Computed values

[RPBE//rev-vdW-DF2] CH₃O(ads) layer on TiSi₂(131) (C54 phase, Si/Ti-term., a < b < c), simulation cell of 1.11 nm² in the surface plane (remark: not checked against measurements; at best metastable in rev-vdW-DF2): adsorbate formation energy, averaged over all adsorbates at 11.8/nm², with respect to CH₄(g), H₂O(g) and H₂(g) = 1.61 eV
[r²SCAN+rVV10//rev-vdW-DF2] an adlayer of HCOO on Mo(110), 1.12 nm² cell (remark: lies above a mixture of thinner and denser layers in rev-vdW-DF2): adsorbate formation energy, averaged over all adsorbates at 5.3/nm², with respect to H₂O(g), CH₄(g) and H₂(g) = 0.01 eV, adsorbate formation energy, averaged over all adsorbates at 8.9/nm², with respect to H₂O(g), CH₄(g) and H₂(g) = 0.59 eV
[r²SCAN+rVV10//rev-vdW-DF2] an adlayer of tmm on Ru(10-11), 0.93 nm² cell, tmm: trimethylenemethane (remark: a forced packing, past saturation): E_form per adsorbate (mean, 5.4 nm⁻², reference states CH₄(g), H₂(g)) = 4.18 eV
[r²SCAN+rVV10//rev-vdW-DF2] adlayer of atomic Si on Mo/Si-terminated tetragonal MoSi2(110), simulation cell of 1.25 nm² in the surface plane (remark: not checked against measurements; lies above a mixture of thinner and denser layers in rev-vdW-DF2): E_form per adsorbate (mean, 5.6 nm⁻², reference states SiH₄(g), H₂(g)) = -0.37 eV, E_form per adsorbate (mean, 8.0 nm⁻², reference states SiH₄(g), H₂(g)) = -0.31 eV
[RPBE//rev-vdW-DF2] (CH₃)₃CN-covered Al-terminated Al₃Ta(110), simulation cell of 1.4 nm² in the surface plane (remark: not checked against measurements): adsorbate formation energy, averaged over all adsorbates at 0.7/nm², with respect to CH₄(g), NH₃(g) and H₂(g) = 3.34 eV, adsorbate formation energy, averaged over all adsorbates at 1.4/nm², with respect to CH₄(g), NH₃(g) and H₂(g) = 3.34 eV, adsorbate formation energy, averaged over all adsorbates at 2.2/nm², with respect to CH₄(g), NH₃(g) and H₂(g) = 3.56 eV, adsorbate formation energy, averaged over all adsorbates at 2.9/nm², with respect to CH₄(g), NH₃(g) and H₂(g) = 3.75 eV, adsorbate formation energy, averaged over all adsorbates at 3.6/nm², with respect to CH₄(g), NH₃(g) and H₂(g) = 4.14 eV, adsorbate formation energy, averaged over all adsorbates at 4.3/nm², with respect to CH₄(g), NH₃(g) and H₂(g) = 4.55 eV
[optB88-vdW//rev-vdW-DF2] CH₃O(ads) on Rh(211), simulation cell of 1.07 nm² in the surface plane: adsorbate formation energy, averaged over all adsorbates at 0.9/nm², with respect to CH₄(g), H₂O(g) and H₂(g) = 0.31 eV, adsorbate formation energy, averaged over all adsorbates at 3.7/nm², with respect to CH₄(g), H₂O(g) and H₂(g) = 0.44 eV, adsorbate formation energy, averaged over all adsorbates at 5.6/nm², with respect to CH₄(g), H₂O(g) and H₂(g) = 0.60 eV, adsorbate formation energy, averaged over all adsorbates at 7.5/nm², with respect to CH₄(g), H₂O(g) and H₂(g) = 0.71 eV, adsorbate formation energy, averaged over all adsorbates at 8.4/nm², with respect to CH₄(g), H₂O(g) and H₂(g) = 0.78 eV, adsorbate formation energy, averaged over all adsorbates at 9.4/nm², with respect to CH₄(g), H₂O(g) and H₂(g) = 0.89 eV
[optB88-vdW//rev-vdW-DF2] adlayer of Me-amd on Si-terminated CoSi2(111), 1.49 nm² cell, Me-amd: N,N'-dimethylacetamidinate (remark: not checked against measurements; at best metastable in rev-vdW-DF2; a forced packing, past saturation): adsorbate formation energy, averaged over all adsorbates at 4.7/nm², with respect to CH₄(g), NH₃(g) and H₂(g) = 4.26 eV
[rev-vdW-DF2] an adlayer of Al(CH3) on Ir(111), 1.03 nm² cell (remark: not checked against measurements; a forced packing, past saturation): E_f per adsorbate at 11.6 nm⁻² (average, referenced to Al(s), CH₄(g) and H₂(g)) = -0.72 eV